Relaxed structures from a DFT study of these cases:
- (2,4-dimethylpentadienyl)(ethylcyclopentadienyl)ruthenium adsorbed on hydroxylated monoclinic ZrO2(-111), with 4.5 bridging OH per nm²
- the reaction O-H* + Ru(EtCp)(dmpd) → O-Ru(EtCp)* + Hdmpd (Ru(EtCp)(dmpd) = (2,4-dimethylpentadienyl)(ethylcyclopentadienyl)ruthenium) on hydroxylated monoclinic ZrO2(-111), with 4.5 bridging OH per nm²
- the reaction O-H* + Ru(EtCp)(dmpd) → O-Ru(dmpd)* + EtCpH (Ru(EtCp)(dmpd) = (2,4-dimethylpentadienyl)(ethylcyclopentadienyl)ruthenium) on hydroxylated monoclinic ZrO2(-111), with 4.5 bridging OH per nm²

They can include metastable forms and reference structures, such as a clean host or a free molecule. Learned potentials proposed many of the starting structures, and made any amorphous part.

A slab (C14H32O78RuZr36), relaxed in r2SCAN+rVV10 with the first 45 atoms held:
161
Lattice="11.9703 0 0 -4.9808 11.1149 0 0 0 32.5" pbc="T T F"
H 0.136 2.003 6.001
H 6.455 5.707 6.001
H 0.808 9.414 6
H 7.439 2.71 6.131
H 1.79 6.416 6.131
H -3.862 10.115 6.135
O -0.314 2.757 6.399
O 6.005 6.461 6.4
O 0.357 10.167 6.4
O 7.946 3.331 6.665
O 2.297 7.037 6.664
O -3.355 10.739 6.665
O 10.665 0.424 7.316
O 5.014 4.129 7.315
O -0.636 7.834 7.316
O 4.15 0.677 7.63
O 8.146 0.699 7.563
Zr 9.684 2.355 7.648
O -1.501 4.382 7.631
O 2.496 4.404 7.561
Zr 4.033 6.059 7.648
O -3.154 8.109 7.562
O 4.819 8.087 7.63
Zr -1.617 9.764 7.648
Zr 3.741 2.632 8.046
Zr -1.91 6.337 8.046
Zr 4.411 10.042 8.046
Zr 6.226 0.108 8.101
Zr 0.575 3.813 8.1
Zr 6.894 7.518 8.101
O 1.75 2.014 8.175
O 8.07 5.719 8.178
O 2.42 9.424 8.178
Zr 0.501 0.4 8.405
Zr 6.821 4.106 8.405
Zr 1.17 7.811 8.405
O 5.89 2.14 8.743
O 0.24 5.845 8.743
O 6.559 9.55 8.743
O -0.659 2.231 9.026
O 5.661 5.936 9.027
O 0.01 9.641 9.027
O 8.57 3.07 9.241
O 2.919 6.775 9.241
O -2.731 10.48 9.24
O 3.798 3.009 9.989
O -1.852 6.72 9.986
O 4.466 10.424 9.993
O 6.69 0.197 10.324
O 1.036 3.899 10.315
O 7.351 7.609 10.319
O 0.241 0.316 10.546
O 6.561 4.017 10.546
O 0.912 7.724 10.547
Zr 5.564 2.029 10.845
Zr -0.086 5.735 10.844
Zr 6.223 9.447 10.856
O 4.248 0.463 11.009
O -1.405 4.17 11.005
O 4.914 7.874 11.018
Zr -0.283 2.34 11.168
Zr 6.037 6.045 11.168
Zr 0.389 9.752 11.17
Zr 8.621 3.56 11.257
Zr 2.968 7.257 11.263
Zr -2.68 10.965 11.258
O 9.742 1.731 11.42
O 4.09 5.427 11.414
O -1.557 9.135 11.418
Zr 8.435 0.156 11.601
Zr 2.775 3.862 11.586
Zr -2.876 7.569 11.58
O 1.779 1.872 11.882
O 8.094 5.585 11.876
O 2.448 9.283 11.887
O 7.306 1.994 12.119
O 1.649 5.693 12.113
O -3.995 9.408 12.108
O 4.542 2.879 12.444
O -1.111 6.582 12.441
O 5.21 10.297 12.462
O -0.211 2.855 13.185
O 6.088 6.522 13.196
O 0.44 10.244 13.194
O 8.987 3.685 13.39
O 3.337 7.348 13.393
O -2.304 11.073 13.394
O 8.087 0.043 13.711
O 2.446 3.749 13.692
O -3.205 7.457 13.683
Zr 1.53 1.778 14.016
Zr 7.841 5.492 14.019
Zr 2.194 9.181 14.019
O 0.268 0.182 14.256
Zr 7.765 2.089 14.312
O 6.589 3.882 14.269
Zr 2.116 5.785 14.33
O 0.936 7.582 14.266
Zr -3.542 9.496 14.314
Zr 4.601 3.256 14.384
Zr -1.054 6.966 14.378
Zr 5.263 10.671 14.427
O 9.843 1.551 14.722
Zr -1.351 3.555 14.764
O 4.186 5.211 14.805
Zr 4.968 7.243 14.789
O -1.465 8.923 14.795
O 6.515 8.882 14.812
Zr -0.683 10.945 14.789
O 5.846 1.488 14.882
O 0.191 5.193 14.871
O 3.322 1.758 15.121
O -2.332 5.473 15.122
O 3.989 9.145 15.095
O 0.385 2.561 15.769
O 6.711 6.273 15.77
O 1.063 9.969 15.76
O 8.659 3.123 16.04
O 3.003 6.838 16.038
O -2.655 10.539 16.036
H 1.58 10.635 16.227
H 0.897 3.208 16.265
H 7.219 6.912 16.281
H 1.893 0.182 16.445
H 8.208 3.876 16.438
H 2.562 7.604 16.424
H 11.466 0.622 16.711
H 8.898 1.093 17.224
C 5.821 11.049 17.223
C 9.421 0.191 17.514
H 7.144 9.311 17.76
C 6.183 9.797 17.833
H 6.646 0.758 17.925
H 1.998 9.379 18.105
H -0.831 3.256 18.176
C 3.935 10.225 18.293
C 5.01 9.306 18.491
H 0.889 1.771 18.83
C 2.531 10.057 18.783
C 6.737 0.251 18.891
H 9.634 3.433 19.087
H 4.941 8.384 19.05
C -1.254 3.326 19.181
H 5.727 0.077 19.264
Ru 10.646 0.101 19.383
H 7.244 0.946 19.564
H -0.855 4.233 19.645
C 0.351 1.417 19.708
H 2.549 9.555 19.755
C -0.867 2.113 19.983
H 1.005 1.083 20.502
C 10.15 1.586 20.909
H 9.21 2.127 20.983
C 6.322 10.535 21.319
C 10.171 0.281 21.483
H 6.142 9.495 21.579
H -4.65 10.865 21.566
H 8.019 0.267 21.755
H 3.832 9.812 21.974
C 3.933 10.887 22.134
H 3.978 11.049 23.215

A slab (C14H32O78RuZr36), relaxed in r2SCAN+rVV10 with the first 45 atoms held:
161
Lattice="11.9703 0 0 -4.9808 11.1149 0 0 0 32.5" pbc="T T F"
H 0.136 2.003 6.001
H 6.455 5.707 6.001
H 0.808 9.414 6
H 7.439 2.71 6.131
H 1.79 6.416 6.131
H -3.862 10.115 6.135
O -0.314 2.757 6.399
O 6.005 6.461 6.4
O 0.357 10.167 6.4
O 7.946 3.331 6.665
O 2.297 7.037 6.664
O -3.355 10.739 6.665
O 10.665 0.424 7.316
O 5.014 4.129 7.315
O -0.636 7.834 7.316
O 4.15 0.677 7.63
O 8.146 0.699 7.563
Zr 9.684 2.355 7.648
O -1.501 4.382 7.631
O 2.496 4.404 7.561
Zr 4.033 6.059 7.648
O -3.154 8.109 7.562
O 4.819 8.087 7.63
Zr -1.617 9.764 7.648
Zr 3.741 2.632 8.046
Zr -1.91 6.337 8.046
Zr 4.411 10.042 8.046
Zr 6.226 0.108 8.101
Zr 0.575 3.813 8.1
Zr 6.894 7.518 8.101
O 1.75 2.014 8.175
O 8.07 5.719 8.178
O 2.42 9.424 8.178
Zr 0.501 0.4 8.405
Zr 6.821 4.106 8.405
Zr 1.17 7.811 8.405
O 5.89 2.14 8.743
O 0.24 5.845 8.743
O 6.559 9.55 8.743
O -0.659 2.231 9.026
O 5.661 5.936 9.027
O 0.01 9.641 9.027
O 8.57 3.07 9.241
O 2.919 6.775 9.241
O -2.731 10.48 9.24
O 3.798 3.016 9.986
O -1.855 6.718 9.993
O 4.467 10.418 9.99
O 6.687 0.193 10.315
O 1.031 3.905 10.318
O 7.36 7.607 10.324
O 0.241 0.312 10.545
O 6.562 4.02 10.547
O 0.911 7.727 10.545
Zr 5.563 2.029 10.844
Zr 6.233 9.439 10.846
Zr -0.097 5.741 10.855
O 4.245 0.465 11.004
O -1.407 4.169 11.018
O 4.918 7.873 11.011
Zr -0.284 2.341 11.164
Zr 6.04 6.047 11.171
Zr 0.387 9.75 11.168
Zr 8.617 3.552 11.263
Zr 2.971 7.261 11.259
Zr -2.68 10.97 11.256
O 9.74 1.721 11.413
O 4.094 5.431 11.421
O -1.559 9.141 11.418
Zr 8.425 0.157 11.586
Zr 2.774 3.865 11.579
Zr -2.864 7.566 11.602
O 1.774 1.881 11.873
O 8.097 5.578 11.889
O 2.449 9.282 11.884
O 7.298 1.987 12.112
O 1.655 5.704 12.107
O -3.995 9.405 12.119
O 4.538 2.877 12.44
O 5.213 10.29 12.445
O -1.108 6.593 12.461
O -0.232 2.817 13.19
O 6.089 6.541 13.198
O 0.46 10.266 13.186
O 8.986 3.638 13.391
O 3.346 7.369 13.398
O -2.315 11.097 13.387
O 8.099 0.045 13.694
O 2.446 3.753 13.682
O -3.215 7.452 13.711
Zr 1.522 1.784 14.015
Zr 7.845 5.476 14.022
Zr 2.196 9.188 14.019
O 0.268 0.179 14.274
Zr 7.765 2.08 14.331
O 6.585 3.877 14.259
Zr 2.112 5.791 14.312
O 0.936 7.593 14.267
Zr -3.536 9.5 14.313
Zr 4.598 3.262 14.377
Zr -1.058 6.967 14.427
Zr 5.269 10.665 14.385
O -1.46 8.963 14.708
O 9.837 1.509 14.813
Zr -1.35 3.537 14.777
O 0.2 5.172 14.809
O 4.187 5.219 14.799
Zr 4.972 7.241 14.791
Zr -0.685 10.966 14.764
O 5.841 1.49 14.872
O 6.51 8.9 14.872
O 3.318 1.77 15.118
O -2.326 5.434 15.084
O 3.988 9.167 15.125
O 0.395 2.576 15.767
O 6.717 6.262 15.769
O 1.047 9.973 15.775
O 8.639 3.137 16.04
O 2.983 6.828 16.044
O -2.633 10.535 16.032
H 0.912 3.25 16.222
H 7.251 6.89 16.27
H 1.551 10.633 16.264
H 1.9 0.17 16.441
H 8.189 3.9 16.421
H 2.54 7.589 16.435
H -0.021 8.125 16.725
C -0.646 7.378 17.202
H -2.641 8.415 17.297
C -2.044 7.547 17.54
H 0.774 5.702 17.617
C -0.222 6.108 17.716
H 10.119 3.419 18.236
C -2.439 6.375 18.249
C -1.336 5.474 18.343
H 2.017 9.051 18.301
H 0.62 3.389 18.448
H 8.549 6.19 18.662
H -0.05 10.093 18.738
C -1.371 4.105 18.947
C -0.001 3.561 19.33
Ru -0.85 7.469 19.348
H 2.61 7.68 19.257
C 2.146 8.666 19.315
C -0.239 9.511 19.638
H -0.093 2.606 19.848
H 9.945 4.123 19.824
H 2.837 9.34 19.832
H 0.529 4.26 19.98
C 0.82 8.634 20.026
H -0.834 10.036 20.371
C 0.59 7.6 20.984
H 1.416 6.915 21.158
C -1.874 7.921 21.194
H -2.795 7.388 21.418
H -1.947 8.984 21.375
C -0.681 7.189 21.489
H 0.09 5.232 22.024
H -1.678 5.349 21.963
C -0.762 5.881 22.227
H -0.799 6.065 23.305

A slab (C14H32O78RuZr36), relaxed in r2SCAN+rVV10 with the first 45 atoms held:
161
Lattice="11.9703 0 0 -4.9808 11.1149 0 0 0 32.5" pbc="T T F"
H 0.136 2.003 6.001
H 6.455 5.707 6.001
H 0.808 9.414 6
H 7.439 2.71 6.131
H 1.79 6.416 6.131
H -3.862 10.115 6.135
O -0.314 2.757 6.399
O 6.005 6.461 6.4
O 0.357 10.167 6.4
O 7.946 3.331 6.665
O 2.297 7.037 6.664
O -3.355 10.739 6.665
O 10.665 0.424 7.316
O 5.014 4.129 7.315
O -0.636 7.834 7.316
O 4.15 0.677 7.63
O 8.146 0.699 7.563
Zr 9.684 2.355 7.648
O -1.501 4.382 7.631
O 2.496 4.404 7.561
Zr 4.033 6.059 7.648
O -3.154 8.109 7.562
O 4.819 8.087 7.63
Zr -1.617 9.764 7.648
Zr 3.741 2.632 8.046
Zr -1.91 6.337 8.046
Zr 4.411 10.042 8.046
Zr 6.226 0.108 8.101
Zr 0.575 3.813 8.1
Zr 6.894 7.518 8.101
O 1.75 2.014 8.175
O 8.07 5.719 8.178
O 2.42 9.424 8.178
Zr 0.501 0.4 8.405
Zr 6.821 4.106 8.405
Zr 1.17 7.811 8.405
O 5.89 2.14 8.743
O 0.24 5.845 8.743
O 6.559 9.55 8.743
O -0.659 2.231 9.026
O 5.661 5.936 9.027
O 0.01 9.641 9.027
O 8.57 3.07 9.241
O 2.919 6.775 9.241
O -2.731 10.48 9.24
O 3.797 3.015 9.988
O -1.852 6.716 9.989
O 4.467 10.425 9.986
O 6.683 0.196 10.316
O 1.036 3.901 10.319
O 7.355 7.605 10.316
O 0.241 0.315 10.545
O 6.561 4.021 10.546
O 0.912 7.724 10.546
Zr 5.56 2.031 10.844
Zr -0.088 5.736 10.845
Zr 6.232 9.44 10.844
O 4.246 0.463 11.013
O -1.404 4.17 11.011
O 4.915 7.874 11.008
Zr -0.284 2.34 11.169
Zr 6.039 6.046 11.171
Zr 0.385 9.75 11.17
Zr 8.619 3.562 11.264
Zr 2.971 7.264 11.262
Zr -2.682 10.963 11.263
O 9.742 1.729 11.421
O 4.093 5.432 11.426
O -1.558 9.134 11.418
Zr 8.424 0.161 11.579
Zr 2.776 3.863 11.587
Zr -2.875 7.568 11.586
O 1.777 1.872 11.885
O 8.094 5.583 11.886
O 2.445 9.287 11.883
O 7.302 1.995 12.109
O 1.654 5.701 12.116
O -4 9.404 12.111
O 4.535 2.876 12.441
O -1.102 6.587 12.444
O 5.205 10.296 12.432
O -0.224 2.838 13.194
O 6.102 6.563 13.194
O 0.44 10.241 13.199
O 8.996 3.664 13.399
O 3.347 7.375 13.4
O -2.31 11.061 13.399
O 8.094 0.052 13.684
O 2.442 3.75 13.691
O -3.192 7.461 13.684
Zr 1.527 1.776 14.022
Zr 7.851 5.498 14.039
Zr 2.194 9.195 14.024
O 6.589 3.873 14.237
O 0.267 0.184 14.264
Zr 7.766 2.085 14.317
Zr 2.121 5.791 14.32
O 0.944 7.589 14.27
Zr -3.542 9.49 14.336
Zr 4.595 3.255 14.382
Zr -1.046 6.966 14.384
Zr 5.264 10.674 14.37
O 9.837 1.522 14.799
Zr -1.346 3.538 14.783
O 4.179 5.219 14.793
Zr 4.985 7.265 14.779
O -1.459 8.922 14.81
O 6.49 8.922 14.812
Zr -0.685 10.944 14.791
O 5.848 1.486 14.864
O 0.207 5.196 14.88
O 3.324 1.755 15.114
O -2.313 5.46 15.116
O 3.985 9.185 15.128
O 6.726 6.31 15.689
O 0.398 2.569 15.771
O 1.064 9.98 15.772
O 8.652 3.139 16.047
O -2.658 10.547 16.037
O 3.007 6.842 16.052
H 0.912 3.238 16.237
H 1.573 10.638 16.257
H 1.871 0.19 16.426
H 2.551 7.605 16.426
H 6.068 3.871 16.464
H 8.236 3.901 16.467
H 6.752 6.021 16.623
H 3.868 5.16 17.356
C 5.666 3.835 17.467
C 4.503 4.51 17.944
H 9.019 5.086 18.007
H 8.432 6.792 17.952
H 6.915 7.835 18
H 5.115 7.769 18.183
C 8.362 5.832 18.448
H 7.146 2.528 18.526
C 6.08 7.416 18.546
C 6.256 3.138 18.573
Ru 6.309 5.293 18.958
H 1.701 3.535 19.064
C 4.355 4.23 19.334
C 5.445 3.387 19.719
H 2.842 5.623 19.857
C 8.216 5.734 19.864
H 9.288 3.885 20.017
C 6.14 7.204 19.958
C 2.053 3.629 20.093
C 3.198 4.642 20.183
H 4.065 7.642 20.283
H 2.379 2.641 20.422
C 9.031 4.739 20.644
C 7.211 6.474 20.555
H 5.612 2.996 20.713
H 1.209 3.936 20.714
C 5.001 7.629 20.843
H -2 5.198 20.968
H 3.52 4.749 21.222
H 5.175 8.647 21.206
H 8.505 4.379 21.529
H 7.113 6.268 21.618
H 4.882 6.976 21.709

A slab (C14H32O78RuZr36), relaxed in r2SCAN+rVV10 with the first 45 atoms held:
161
Lattice="11.9703 0 0 -4.9808 11.1149 0 0 0 32.5" pbc="T T F"
H 0.136 2.003 6.001
H 6.455 5.707 6.001
H 0.808 9.414 6
H 7.439 2.71 6.131
H 1.79 6.416 6.131
H -3.862 10.115 6.135
O -0.314 2.757 6.399
O 6.005 6.461 6.4
O 0.357 10.167 6.4
O 7.946 3.331 6.665
O 2.297 7.037 6.664
O -3.355 10.739 6.665
O 10.665 0.424 7.316
O 5.014 4.129 7.315
O -0.636 7.834 7.316
O 4.15 0.677 7.63
O 8.146 0.699 7.563
Zr 9.684 2.355 7.648
O -1.501 4.382 7.631
O 2.496 4.404 7.561
Zr 4.033 6.059 7.648
O -3.154 8.109 7.562
O 4.819 8.087 7.63
Zr -1.617 9.764 7.648
Zr 3.741 2.632 8.046
Zr -1.91 6.337 8.046
Zr 4.411 10.042 8.046
Zr 6.226 0.108 8.101
Zr 0.575 3.813 8.1
Zr 6.894 7.518 8.101
O 1.75 2.014 8.175
O 8.07 5.719 8.178
O 2.42 9.424 8.178
Zr 0.501 0.4 8.405
Zr 6.821 4.106 8.405
Zr 1.17 7.811 8.405
O 5.89 2.14 8.743
O 0.24 5.845 8.743
O 6.559 9.55 8.743
O -0.659 2.231 9.026
O 5.661 5.936 9.027
O 0.01 9.641 9.027
O 8.57 3.07 9.241
O 2.919 6.775 9.241
O -2.731 10.48 9.24
O 3.797 3.014 9.987
O -1.853 6.717 9.991
O 4.467 10.421 9.988
O 6.685 0.194 10.316
O 1.033 3.903 10.318
O 7.358 7.607 10.321
O 0.241 0.314 10.545
O 6.561 4.02 10.546
O 0.911 7.726 10.546
Zr 5.562 2.029 10.843
Zr -0.092 5.739 10.849
Zr 6.232 9.44 10.845
O 4.245 0.464 11.007
O -1.405 4.169 11.017
O 4.917 7.874 11.009
Zr -0.284 2.34 11.168
Zr 6.038 6.046 11.17
Zr 0.386 9.75 11.169
Zr 8.618 3.554 11.263
Zr 2.97 7.262 11.261
Zr -2.681 10.969 11.26
O 9.741 1.723 11.417
O 4.093 5.431 11.421
O -1.559 9.139 11.419
Zr 8.424 0.158 11.584
Zr 2.774 3.864 11.582
Zr -2.87 7.568 11.595
O 1.774 1.878 11.88
O 8.097 5.579 11.885
O 2.447 9.284 11.885
O 7.3 1.99 12.111
O 1.654 5.702 12.111
O -3.997 9.406 12.115
O 4.537 2.876 12.439
O 5.209 10.291 12.441
O -1.104 6.593 12.452
O -0.229 2.826 13.197
O 6.09 6.542 13.195
O 0.45 10.256 13.191
O 8.992 3.646 13.393
O 3.349 7.368 13.397
O -2.311 11.084 13.392
O 8.096 0.049 13.69
O 2.446 3.753 13.686
O -3.211 7.457 13.697
Zr 1.525 1.781 14.022
Zr 7.845 5.484 14.021
Zr 2.196 9.192 14.023
O 6.588 3.877 14.25
O 0.268 0.177 14.265
Zr 7.767 2.085 14.328
Zr 2.121 5.79 14.32
O 0.944 7.59 14.269
Zr -3.539 9.495 14.321
Zr 4.6 3.261 14.376
Zr -1.042 6.963 14.404
Zr 5.268 10.67 14.379
O -1.461 8.943 14.747
O 9.835 1.512 14.808
Zr -1.349 3.539 14.783
O 0.201 5.185 14.847
O 4.187 5.217 14.799
Zr 4.978 7.249 14.79
Zr -0.682 10.958 14.777
O 5.843 1.493 14.875
O 6.505 8.904 14.861
O 3.321 1.767 15.122
O -2.324 5.453 15.084
O 3.99 9.175 15.123
O 0.387 2.555 15.771
O 6.708 6.258 15.753
O 1.058 9.98 15.766
O 8.651 3.146 16.039
O 3.003 6.841 16.038
O -2.634 10.538 16.032
H 0.902 3.174 16.299
H 7.247 6.817 16.33
H 1.565 10.635 16.258
H 1.895 0.171 16.439
H 8.211 3.915 16.418
H 2.543 7.602 16.41
H -1.114 8.011 16.858
H -2.883 8.002 17.06
H 1.072 5.012 17.304
C -0.518 7.506 17.609
H 0.483 7.924 17.68
C -0.631 6.124 17.953
C -3.278 7.57 17.972
H 7.009 5.044 18.114
C 0.614 5.331 18.246
C -1.896 5.509 18.187
C 8.82 6.184 18.297
H 7.771 8.047 18.304
H -1.876 4.478 18.532
H 1.357 5.954 18.747
H 0.411 4.454 18.863
C 7.664 5.432 18.902
Ru -1.688 7.305 19.422
H 7.998 4.597 19.52
H 7.057 6.1 19.516
H -1.239 10.072 20.193
H 0.77 8.298 20.608
C -1.334 9.083 20.612
C -0.273 8.145 20.848
H -1.188 4.273 20.913
H -3.525 8.904 21.029
C -2.537 8.47 21.079
H 0.87 5.701 21.309
C -0.813 6.974 21.464
C -2.22 7.185 21.599
C -0.802 4.478 21.913
C -0.026 5.789 21.929
H 9.042 6.482 22.012
H -0.165 3.646 22.216
H -1.651 4.509 22.598
H 0.33 5.986 22.948

A slab (C14H32O78RuZr36), relaxed in r2SCAN+rVV10 with the first 45 atoms held:
161
Lattice="11.9703 0 0 -4.9808 11.1149 0 0 0 32.5" pbc="T T F"
H 0.136 2.003 6.001
H 6.455 5.707 6.001
H 0.808 9.414 6
H 7.439 2.71 6.131
H 1.79 6.416 6.131
H -3.862 10.115 6.135
O -0.314 2.757 6.399
O 6.005 6.461 6.4
O 0.357 10.167 6.4
O 7.946 3.331 6.665
O 2.297 7.037 6.664
O -3.355 10.739 6.665
O 10.665 0.424 7.316
O 5.014 4.129 7.315
O -0.636 7.834 7.316
O 4.15 0.677 7.63
O 8.146 0.699 7.563
Zr 9.684 2.355 7.648
O -1.501 4.382 7.631
O 2.496 4.404 7.561
Zr 4.033 6.059 7.648
O -3.154 8.109 7.562
O 4.819 8.087 7.63
Zr -1.617 9.764 7.648
Zr 3.741 2.632 8.046
Zr -1.91 6.337 8.046
Zr 4.411 10.042 8.046
Zr 6.226 0.108 8.101
Zr 0.575 3.813 8.1
Zr 6.894 7.518 8.101
O 1.75 2.014 8.175
O 8.07 5.719 8.178
O 2.42 9.424 8.178
Zr 0.501 0.4 8.405
Zr 6.821 4.106 8.405
Zr 1.17 7.811 8.405
O 5.89 2.14 8.743
O 0.24 5.845 8.743
O 6.559 9.55 8.743
O -0.659 2.231 9.026
O 5.661 5.936 9.027
O 0.01 9.641 9.027
O 8.57 3.07 9.241
O 2.919 6.775 9.241
O -2.731 10.48 9.24
O 3.797 3.009 9.988
O -1.851 6.722 9.986
O 4.467 10.423 9.994
O 6.689 0.196 10.323
O 1.037 3.897 10.314
O 7.351 7.612 10.318
O 0.242 0.316 10.545
O 6.56 4.017 10.545
O 0.911 7.725 10.547
Zr 5.563 2.029 10.844
Zr -0.088 5.734 10.843
Zr 6.225 9.445 10.854
O 4.247 0.463 11.011
O -1.404 4.169 11.003
O 4.913 7.875 11.015
Zr -0.282 2.339 11.166
Zr 6.035 6.046 11.165
Zr 0.389 9.752 11.172
Zr 8.62 3.559 11.257
Zr 2.967 7.258 11.263
Zr -2.68 10.967 11.262
O 9.743 1.729 11.419
O 4.091 5.427 11.416
O -1.558 9.137 11.422
Zr 8.434 0.157 11.599
Zr 2.774 3.861 11.586
Zr -2.878 7.572 11.58
O 1.778 1.871 11.887
O 8.096 5.586 11.869
O 2.446 9.284 11.889
O 7.306 1.993 12.115
O 1.649 5.693 12.11
O -3.999 9.411 12.114
O 4.537 2.877 12.44
O -1.113 6.582 12.438
O 5.215 10.298 12.463
O -0.21 2.851 13.186
O 6.094 6.538 13.188
O 0.437 10.247 13.201
O 8.994 3.68 13.383
O 3.342 7.346 13.391
O -2.309 11.073 13.402
O 8.09 0.047 13.705
O 2.448 3.752 13.695
O -3.204 7.461 13.681
Zr 1.525 1.778 14.026
Zr 7.85 5.487 14.01
Zr 2.194 9.184 14.025
O 6.588 3.882 14.239
O 0.937 7.581 14.247
O 0.265 0.181 14.289
Zr 7.761 2.09 14.312
Zr 2.119 5.788 14.329
Zr -3.537 9.496 14.323
Zr 4.6 3.258 14.378
Zr -1.05 6.971 14.375
Zr 5.259 10.673 14.422
O 9.842 1.549 14.734
Zr -1.346 3.559 14.76
O 4.192 5.215 14.805
Zr 4.975 7.24 14.778
O -1.468 8.926 14.803
Zr -0.675 10.951 14.796
O 5.84 1.497 14.868
O 0.195 5.197 14.87
O 6.517 8.888 14.855
O 3.321 1.76 15.123
O -2.324 5.478 15.112
O 3.989 9.145 15.086
O 6.728 6.246 15.745
O 0.377 2.569 15.776
O 1.063 9.961 15.764
O 8.656 3.158 16.019
O 2.999 6.841 16.037
O -2.653 10.549 16.047
H 0.887 3.233 16.253
H 7.242 6.864 16.277
H 1.607 10.512 16.34
H 1.896 0.207 16.429
H 8.207 3.909 16.423
H 2.561 7.605 16.432
H 9.429 1.474 17.135
H 6.447 10.77 17.07
H 7.619 8.713 17.409
C 9.391 0.471 17.529
C 5.455 10.611 17.478
H 5.412 7.445 17.556
C 5.012 9.438 18.172
C 3.304 11.022 18.231
C 5.736 8.143 18.342
C 7.253 8.26 18.335
H 7.343 0.397 18.43
H 0.715 1.794 18.467
H 7.724 7.282 18.455
C 3.686 9.697 18.636
H 1.479 0.385 19.222
H 7.592 8.9 19.152
H 3.069 8.996 19.18
H 10.702 2.778 19.328
H 5.399 7.675 19.272
C 0.975 1.333 19.423
Ru 9.992 0.042 19.595
H 1.683 1.997 19.927
C 10.607 2.049 20.13
C -0.263 1.152 20.262
H 10.075 2.425 20.992
H -4.49 10.412 21.028
C 6.624 11.082 21.058
C 9.183 0.166 21.59
H 6.243 8.536 21.604
C 5.426 10.543 21.617
H 3.313 10.697 21.815
H 4.495 8.63 21.886
H 9.13 1.181 21.958
C 5.452 9.114 22.086
H 5.615 9.074 23.168
